First-principles data

crystal & symmetry & system & functional & result \\
\hline
MgLa2S4 & Fd-3m & at 3 GPa & DFT (LDA) & calculated energy gap 1.16 eV \\
MnP-type NiSi & Pnma & - & PW91 & N(E) within ~0.2 eV of EF 0.288 states/eV per atom \\
CoZnTe2 & R3m & - & DFT-PBEsol & ΔEf -0.02 eV per atom \\
V2GeO2 & - & sheet & optB88-vdW & N(E) within ~0.2 eV of EF 0.649 states/eV per atom; spin polarization P close to the Fermi level 42.45 %; maximum atom-resolved spin moment 1.540 μ_B \\